{"compound": "gaseous BH3(OMe2)", "system": "name: (dimethyl ether)trihydridoboron", "method": "ωB97M-V//ωB97X-D3(BJ)", "remark": "not checked against measurements; the ion is at best metastable", "vertical detachment energy of the anion (weakly bound fragments) [eV]": 0.23}
{"compound": "gaseous WOS", "system": "name: oxosulfidotungsten", "method": "PBE0-D3(BJ)//ωB97X-D3(BJ)", "remark": "not checked against measurements", "anion VDE [eV]": 2.70}
{"compound": "gaseous Sc(OMe)", "system": "name: methoxoscandium", "method": "B2GP-PLYP-D3(BJ)//ωB97X-D3(BJ)", "remark": "not checked against measurements", "anion VDE [eV]": 0.54}
{"compound": "gaseous AlF3(OMe2)", "system": "name: (dimethyl ether)trifluoroaluminium", "method": "r²SCAN-D4//ωB97X-D3(BJ)", "remark": "not checked against measurements; the ion is at best metastable", "vertical detachment energy of the anion (weakly bound fragments) [eV]": 2.49}
{"compound": "gaseous NiF", "system": "name: nickel monofluoride", "method": "B2GP-PLYP-D3(BJ)//ωB97X-D3(BJ)", "remark": "not checked against measurements; a ground state's spin is unsure; not a one-electron transition, so may not be a spectrum's first strong band", "anion VDE [eV]": 1.03}
{"compound": "gaseous BCl2(NHtBu)", "system": "name: (tert-butylamino)dichloroborane", "method": "B2GP-PLYP-D3(BJ)//ωB97X-D3(BJ)", "remark": "not checked against measurements; the ion is at best metastable", "anion VDE [eV]": 1.06}
{"compound": "gaseous SiH2FCl", "system": "name: chlorofluorosilane", "method": "PBE0-D3(BJ)//ωB97X-D3(BJ)", "remark": "not checked against measurements; the ion is at best metastable", "anion VDE [eV]": 2.33}
{"compound": "gaseous Mo(CO)(NO)", "system": "name: carbonyl(nitrosyl)molybdenum", "method": "CCSD(T)//ωB97X-D3(BJ)", "remark": "not checked against measurements; spin-contaminated; not a one-electron transition, so may not be a spectrum's first strong band", "anion VDE [eV]": 1.47}